{"formula": "Ni", "sg": "Fm-3m, No. 225", "case": "atomic oxygen adsorbed on the (111) surface, unreconstructed stepped (557) surface with 12.0 Å wide terraces and close-packed A-type steps ({100}-type microfacets), one O every 7.3 Å along the step direction", "xc": "GGA-PBEsol", "remark": "not checked against measurements", "energy gain on moving from the preferred terrace site to the preferred step site (positive if more stable at the step) [eV]": 0.18, "ΔE_step per unit step length (O, terrace → step) [meV/Å]": -25, "base-10 logarithm of the occupation of the most favourable step site relative to the most favourable terrace site (dilute Boltzmann approximation, 25 °C)": 3.1, "base-10 logarithm of the occupation of the most favourable step site relative to the most favourable terrace site (dilute Boltzmann approximation, 200 °C)": 1.9, "base-10 logarithm of the occupation of the most favourable step site relative to the most favourable terrace site (dilute Boltzmann approximation, 400 °C)": 1.4}